Crystal & System & Theory & Remark & Result \\
\hline
clean Cu(111) surface & reaction Ru(tmm)(CO)3 → Ru(tmm)(CO)2* + CO* (Ru(tmm)(CO)3 = tricarbonyl(trimethylenemethane)ruthenium) at a full inhibitor layer of 1,2,4-triazole (bound by triazole → C2H2N3* + ½ H2; 5.4 per nm²), supercell area 1.48 nm², p$_{gas}$ = 10 Pa & transition-state theory on r2SCAN+rVV10 & not checked against measurements; a spectator ligand has slipped on or left its metal; the inhibitors move aside, over an unknown barrier; with estimated vibrations & log10 of the pre-exponential factor for the reaction from the adsorbed state in s⁻¹ at 250 °C 12.6; log10 k$_{fwd}$ (k$_{fwd}$ in s⁻¹, adsorbed reactant) at 250 °C -7.9 \\
bare TiN(100) & reaction [C5H7O2]* + Mo(cht)(CO)3 → [C5H7O2]Mo(cht)(CO)2* + CO (Mo(cht)(CO)3 = tricarbonyl(cycloheptatriene)molybdenum) at a full inhibitor layer of acetylacetone (enol) (bound by Hacac → C5H7O2* + ½ H2; 3.4 per nm²), 1.78 nm² cell, gas at 10 Pa & transition-state theory on r2SCAN+rVV10 & not checked against measurements; from a constrained structure, not a true saddle; its electronic state is in doubt; with estimated vibrations & log10 of the pre-exponential factor for the reaction from the adsorbed state in s⁻¹ at 250 °C 10.8; log10 k$_{fwd}$ (k$_{fwd}$ in s⁻¹, adsorbed reactant) at 250 °C -38.7 \\
clean Ru(10$\bar{1}$0) surface & reaction Hf(NMe2)4 → Hf(NMe2)3* + NMe2* (Hf(NMe2)4 = tetrakis(dimethylamido)hafnium) at a full inhibitor layer of (dimethylamino)trimethylsilane (bound by SiMe3(NMe2) → SiC5H14N* + ½ H2; 2.2 per nm²), supercell area 0.92 nm², p$_{gas}$ = 10 Pa & transition-state theory on r2SCAN+rVV10 & not checked against measurements; an unconfirmed saddle; crowded by its periodic images; its electronic state is in doubt; r2SCAN+rVV10's magnetism here may be an artefact; the inhibitors move aside, over an unknown barrier; with estimated vibrations & log10 of the pre-exponential factor for the reaction from the adsorbed state in s⁻¹ at 250 °C 8.4; log10 k$_{fwd}$ (k$_{fwd}$ in s⁻¹, adsorbed reactant) at 250 °C -12.2 \\
wurtzite CoO(0001) with 5.7 bridging OH per nm² (a model of cobalt's native oxide) & reaction O-[C6H11]* + Ru(EtCp)2 → O-Ru(EtCp)* + [C6H11]EtCp (Ru(EtCp)2 = bis(ethylcyclopentadienyl)ruthenium) at a full inhibitor layer of 3-hexyne (bound by hexyne + H* → C6H11*; 2.8 per nm²), 1.40 nm² cell, gas at 10 Pa & transition-state theory on r2SCAN+rVV10 & not checked against measurements; from a constrained structure, not a true saddle; with estimated vibrations & log10 of the pre-exponential factor for the reaction from the adsorbed state in s⁻¹ at 250 °C 13.3; log10 k$_{fwd}$ (k$_{fwd}$ in s⁻¹, adsorbed reactant) at 250 °C -46.3 \\
(2×1)-O/W(110) with 1/2 ML of O at 3-fold sites & reaction Hf(NMe2)4 → Hf(NMe2)3* + NMe2* (Hf(NMe2)4 = tetrakis(dimethylamido)hafnium) at a full inhibitor layer of (dimethylamino)trimethylsilane (bound by SiMe3(NMe2) → SiC3H9* + C2H6N*; 1.2 per nm²), supercell area 1.70 nm², p$_{gas}$ = 10 Pa & transition-state theory on r2SCAN+rVV10 & not checked against measurements; from a constrained structure, not a true saddle; the top is only an upper limit; the top may be a constrained point on the way into the layer; with estimated vibrations & log10 of the pre-exponential factor for the reaction from the adsorbed state in s⁻¹ at 250 °C 8.1 \\
OH-terminated amorphous HfO$_2$ (6.7 OH nm⁻²) & reaction O-[C3H9Si]* + ZnEt2 → O-ZnEt* + [C3H9Si]Et (ZnEt2 = diethylzinc) at a full inhibitor layer of (dimethylamino)trimethylsilane (bound by SiMe3(NMe2) + H* → SiC3H9* + C2H7N; 2.5 per nm²), supercell area 1.19 nm², p$_{gas}$ = 10 Pa & transition-state theory on r2SCAN+rVV10 & not checked against measurements; one patch of a glass that a learned potential made; with estimated vibrations & log10 of the pre-exponential factor for the reaction from the adsorbed state in s⁻¹ at 250 °C 11.0; log10 k$_{fwd}$ (k$_{fwd}$ in s⁻¹, adsorbed reactant) at 250 °C -9.3 \\
amorphous MoO3 with 4.1 OH per nm² (a model of molybdenum's native oxide), carrying the product of Ru(PhEt)(Et-chd) → Ru(PhEt)* + Et-chd & reaction Ru(PhEt)* + H2 → RuH(PhEt)* + H* (with that H on an atom that held the fragment), 1.46 nm² cell, gas at 10 Pa & transition-state theory on r2SCAN+rVV10 & not checked against measurements; a lower path may exist; a structure isn't fully relaxed; from a constrained structure, not a true saddle; includes a rearrangement of the surface; its electronic state is in doubt; one patch of a glass that a learned potential made; the precursor's own reaction is doubtful; with estimated vibrations & log10 of the pre-exponential factor for the reaction from the adsorbed state in s⁻¹ at 250 °C 15.0; log10 k$_{fwd}$ (k$_{fwd}$ in s⁻¹, adsorbed reactant) at 250 °C 5.5 \\
clean Rh(111) surface & reaction MoO2Cl2 → MoOCl2* + O* at a full inhibitor layer of butanethiol (bound by BuSH → C4H9S* + ½ H2; 7.0 per nm²), supercell area 0.99 nm², p$_{gas}$ = 10 Pa & transition-state theory on r2SCAN+rVV10 & not checked against measurements; an inhibitor lifts off the surface, over an unknown barrier; from a constrained structure, not a true saddle; includes a rearrangement of the surface; r2SCAN+rVV10's magnetism here may be an artefact; the inhibitors move aside, over an unknown barrier; with estimated vibrations & log10 of the pre-exponential factor for the reaction from the adsorbed state in s⁻¹ at 400 °C 12.6; log10 k$_{fwd}$ (k$_{fwd}$ in s⁻¹, adsorbed reactant) at 400 °C -26.5 \\
H-terminated Si$_{0.5}$Ge$_{0.5}$(100)-(2×1) (one H per dimer atom) & reaction MoOCl4 → MoOCl3* + Cl* (opening one of the surface's Si-Ge bonds), supercell area 1.22 nm², p$_{gas}$ = 10 Pa & transition-state theory on r2SCAN+rVV10 & this method missed its lab check on sticking probabilities; a lower path may exist; a spin crossing wasn't calculated; a structure isn't fully relaxed; an electron probably moves on adsorption; its electronic state is in doubt; one random arrangement of the alloy; other bonds change too; with estimated vibrations & log10 of the pre-exponential factor for the reaction from the adsorbed state in s⁻¹ at 250 °C 12.2; log10 k$_{fwd}$ (k$_{fwd}$ in s⁻¹, adsorbed reactant) at 250 °C 3.4 \\
hydroxyl-covered hexagonal La$_2$O$_3$(0001) (OH coverage 10.0 nm⁻²) & reaction O-H* + Hf(NMe2)4 → O-Hf(NMe2)3* + HNMe2 (Hf(NMe2)4 = tetrakis(dimethylamido)hafnium) at a full inhibitor layer of aniline (bound by aniline + OH* → C6H6N* + H2O; 3.3 per nm²), supercell area 1.20 nm², p$_{gas}$ = 10 Pa & transition-state theory on r2SCAN+rVV10 & not checked against measurements; a higher saddle may lie on the way; an unconfirmed saddle; the slab has a lower form; the surface has many forms, and lower ones may exist; with estimated vibrations & log10 of the pre-exponential factor for the reaction from the adsorbed state in s⁻¹ at 250 °C 7.2; log10 k$_{fwd}$ (k$_{fwd}$ in s⁻¹, adsorbed reactant) at 250 °C -12.3 \\
clean Mo(110) surface & reaction AlCl3 → AlCl* + Cl* + Cl* (in which further bonds part too), supercell area 1.12 nm², p$_{gas}$ = 10 Pa & transition-state theory on r2SCAN+rVV10 & this method missed its lab check on sticking probabilities; the saddle may be that of another motion; with estimated vibrations & log10 of the pre-exponential factor for the reaction from the adsorbed state in s⁻¹ at 250 °C 12.4; log10 k$_{fwd}$ (k$_{fwd}$ in s⁻¹, adsorbed reactant) at 250 °C 10.1 \\
OH-terminated amorphous SiO$_2$ (4.1 OH nm⁻²) & reaction O-H* + AlH3(NMe3) → O-AlH2(NMe3)* + H2 (AlH3(NMe3) = trihydrido(trimethylamine)aluminium) at a full inhibitor layer of (dimethylamino)trimethylsilane (bound by SiMe3(NMe2) + H* → SiC3H9* + C2H7N; 2.8 per nm²), supercell area 1.45 nm², p$_{gas}$ = 10 Pa & transition-state theory on r2SCAN+rVV10 & not checked against measurements; one patch of a glass that a learned potential made; the slab has a lower form; with estimated vibrations & log10 of the pre-exponential factor for the reaction from the adsorbed state in s⁻¹ at 250 °C 11.3; log10 k$_{fwd}$ (k$_{fwd}$ in s⁻¹, adsorbed reactant) at 250 °C 1.0 \\